Mg7Zn (P-6m2), +0.5% uniaxial strain along [1-100]
functional: HSE06
calculated E_gap: 0.0 eV

KGaBr6 (P1), -3% uniaxial strain along [001], other dimensions held
functional: HSE06
calculated E_gap: 3.3 eV